Crystal & Symmetry & System & Theory & Remark & Result \\
\hline
Y$_{3}$Te$_{2}$S$_{2}$ & C2/m, No. 12 & - & GGA-PBEsol & - & formation energy per atom -1.77 eV atom⁻¹ \\
ordered AgGaSe$_{1.75}$Te$_{0.25}$ & P3m1, No. 156 & - & r2SCAN+D3(BJ) & - & electronic DOS in a window of about ±0.4 eV centered on the Fermi energy 0.429 states/eV per atom \\
Ag$_{2}$TiCl$_{6}$ & R$\bar{3}$, No. 148 & - & r2SCAN+D3(BJ) & - & calculated density 3.909 g/cc; average nearest-neighbour interatomic distance 2.396 Å; cell length a 6.447 Å; lattice constant c 16.87 Å; Ti-site bond length averaged over the 6 nearest neighbours 2.349 Å \\
SrMgAl$_{3}$ & I$\bar{4}$m2, No. 119 & - & SevenNet-0 (machine-learned potential) & without LO-TO splitting & highest optical phonon frequency at Γ 302 cm-1 \\
Sc2Pd2Ge3 & Cmcm & - & PET-OMat-S (machine-learned potential) & - & bulk modulus K 107 GPa \\
Na$_{2}$NbBr$_{4}$I$_{2}$ & I4/mmm, No. 139 & - & GGA-PBEsol & - & electronic DOS in a window of about ±0.2 eV centered on the Fermi energy 0.828 states/eV per atom \\
C7H3F2Sb & P21/m & - & PET-MAD-S 1.6+D3(BJ) (machine-learned potential) & - & atomic volume 12.9 Å^3/atom \\
Pb$_{4}$HgTe$_{5}$ & I4/mmm, No. 139 & +2% biaxial strain in the (001) plane & GFN1-xTB (tight binding) & - & atomic volume 30.9 Å^3/atom \\
C$_{18}$H$_{12}$N$_{4}$ & P$\bar{1}$, No. 2 & at 1.5 GPa & r2SCAN+D3(BJ) & doubtful & hole conductivity effective mass (directional harmonic mean) 0.575 mₑ \\
CaCoF5 & C2/m & -3% biaxial strain in the (001) plane, other dimensions held & r²SCAN & doubtful: a control may not isolate what it is meant to, or may not be quite as described & mean in-plane stress σ$_{∥}$ (positive = tensile) -8.110 GPa \\
TaCu5 & Cmmm & - & GGA-PBEsol & - & atomic volume 12.6 Å^3/atom \\
ordered Ag$_{2}$Te$_{0.5}$Se$_{2.5}$ & I4/m, No. 87 & - & GGA-PBEsol & - & calculated energy band gap 0.00 eV \\
Co$_{4}$NiPt$_{4}$Cu & Cm, No. 8 & at 6 GPa & GGA-PBEsol & - & electronic DOS in a window of about ±0.2 eV centered on the Fermi energy 1.002 states/eV per atom; spin polarization near the Fermi level -56.83 %; largest single-site spin moment (m$_{max}$) 1.888 Bohr magnetons \\
rubidium lead trichloride & I4/mcm, No. 140 & - & r²SCAN & - & formation energy per atom -1.74 eV atom⁻¹ \\
Zr4NbN5 & R-3m & - & r²SCAN & - & atomic volume 11.8 Å^3/atom \\
K$_{4}$Na$_{2}$PBi & P$\bar{6}$m2, No. 187 & on the lattice of K4Na2AsBi & HSE & - & calculated direct band gap 0.425 eV \\